Simulation summary

HfO2 (hafnium dioxide) in P42/nmc was studied in MACE-MPA-0+D3(BJ) (machine-learned potential), where its ΔE vs. fluorite phase equals -18.75 meV per atom.